monoclinic Mg$_2$In$_3$Ga$_4$ in No. 15 | r²SCAN | states at the Fermi level 0.37 per eV per atom
tetragonal Sc$_2$RuGe in No. 123 | r²SCAN | electrons per atom (filled shells, Sc 3d) 1.9 | band centre from the Fermi level (filled shells, Sc 3d) -2.24 eV | electrons per atom (filled shells, Ru 4d) 7.5 | band centre from the Fermi level (filled shells, Ru 4d) -2.22 eV | electrons per atom (filled shells, Ge 4s) 1.5 | band centre from the Fermi level (filled shells, Ge 4s) -8.98 eV
monoclinic SrCaLa$_2$Te$_4$ in No. 10 | r2SCAN+rVV10 | energy of formation -1.87 eV per atom
monoclinic Na$_3$Cr$_2$PuS$_6$ in No. 12 | r²SCAN | energy of formation -1.45 eV per atom
rhombohedral CaIrO$_3$ (calcium iridate) in No. 167, iridium-193 Mössbauer spectra | r²SCAN | isomer shift against Ir metal (Ir) -1.21 mm/s
Yb5Pt2 in C2/c | r²SCAN | elastic constant (C11) 75.9 GPa | elastic constant (C12) 31.0 GPa | elastic constant (C13) 41.1 GPa | elastic constant (C22) 63.2 GPa | elastic constant (C23) 42.9 GPa | elastic constant (C33) 85.5 GPa
cubic Ca$_3$Pt$_6$Si$_2$ in No. 229 | r²SCAN | electrons outside the atoms per formula unit 0.22
tetragonal TiVSn in No. 139 | r²SCAN | elastic constant (C11) 120 GPa | elastic constant (C12) 108 GPa | elastic constant (C13) 71.9 GPa | elastic constant (C33) 217 GPa | elastic constant (C44) 38.7 GPa | elastic constant (C66) 122 GPa
U2Np3NbN6 in C2/m | r²SCAN | nearest neighbours (Nb–N) 2.27 Å | nearest neighbours (U–N) 2.35 Å | nearest neighbours (Np–N) 2.46 Å
Sc4NiRh2 in R-3m | r²SCAN | wavelength (dip in reflectance) 460 nm | reflectance (dip in reflectance) 34 %
cubic Sc$_3$Ir$_4$Al$_8$ in No. 225 | r²SCAN | bulk modulus 160 GPa
monoclinic C$_6$H$_{10}$N$_2$S$_2$ in No. 15 | r2SCAN+rVV10 | field gradient Vzz (N) -6.27 ×10²¹ V/m² | field gradient's asymmetry (N) 0.05 | quadrupole coupling size (N) 3.10 MHz | highest NQR line (N) 2.36 MHz | field gradient Vzz (S) -20.8 ×10²¹ V/m² | field gradient's asymmetry (S) 0.84
NaLi2Sb3S6 in C2/m | r²SCAN | distance to the next valence band 0.36 eV
In7Cr9S24 in Cm | r²SCAN | energy above hull 6 meV/atom | cohesive energy 3.89 eV/atom | density 4.09 g/cm³
rhombohedral CaCuZnAl in No. 160 | r²SCAN | plasma frequency 5.56 eV | rms Fermi velocity 7.89 ×10⁵ m/s | resistivity times mean free path 13.7 ×10⁻¹⁶ Ω m² | lowest plasma frequency 3.63 eV | highest plasma frequency 6.31 eV | resistivity times mean free path along best axis 11.2 ×10⁻¹⁶ Ω m²
monoclinic SrCaLaSbO$_6$ in No. 7 | r²SCAN | bulk modulus 132 GPa